Calculations on TaNbWSi6 (space group Fmm2) with PBEsol yield a density of states within about 0.2 eV of the Fermi energy of 0.263 states/eV per atom, an arithmetic mean of the Voigt and Reuss shear moduli of 164.8 GPa, a modulus of elasticity (Hill average) of 388.8 GPa, a ν (Hill average) of 0.180, a polycrystalline longitudinal sound velocity of 7.164 km/s and a polycrystalline shear wave velocity of 4.477 km/s. With HISS, we obtain for BaMgAlSn2 (space group I-4m2) (applied [001]–[100] shear of +1.5%) a density of states within about 0.2 eV of the Fermi energy of 0.387 states/eV per atom, a strain energy Es of 0.447 meV per atom and a τ_shear of 0.307 GPa. With PBEsol, we obtain for Hf2GaN (space group R3m) (at 5 gigapascals) a density of states within about 0.2 eV of the Fermi energy of 0.332 states/eV per atom, a mean Fermi velocity ⟨vF⟩ of 5.245 10⁵ m/s, a polarization-averaged intraband plasma energy of 4.280 eV, a basal-plane Drude plasma energy ħω_p of 4.679 eV, an intraband plasma frequency ωp (E ∥ c) of 3.342 eV and an orientationally averaged ρλ figure of merit of 15.69 10⁻¹⁶ Ω m². With LAK, we obtain for Zr2Si2TeSe (space group P4mm) (+1% (110) biaxial strain) a density of states within about 0.2 eV of the Fermi energy of 0.138 states/eV per atom.